Q: What does HSE06 with independent particles give for orthorhombic perovskite barium hafnium sulfide (wavelength: 248)?
A: The absorption coefficient at 248 nm on HSE06's bands is 81.66 per μm and the electronic permittivity by independent particles on HSE06's bands is 6.86.

Task: estimate the HSE06 with independent particles result for MnAl3Si2As3Se (space group R3m) (wavelength: 248).
Answer: absorption coefficient at 248 nm on HSE06's bands 126.37 per μm and electronic permittivity by independent particles on HSE06's bands 8.04

Q: What does HSE06 with independent particles give for Al₄GeSiTe₂ (space group I4̄2m, #121) (wavelength: 248)?
A: The absorption coefficient at 248 nm on HSE06's bands is 153.62 per μm and the electronic permittivity by independent particles on HSE06's bands is 9.17.

Task: estimate the HSE06 with independent particles result for MnAl3Sb3Se (space group Pmm2) (wavelength: 248).
Answer: absorption coefficient at 248 nm on HSE06's bands 135.50 per μm and electronic permittivity by independent particles on HSE06's bands 8.38